[r2SCAN+SOC] Hf4Ru5Li [P4/mmm] (remark: doubtful: the average over energy may be far from the value at the Fermi level itself, and can even change the other way): electronic density of states near the Fermi level (within about 0.2 eV) = 0.610 states/eV per atom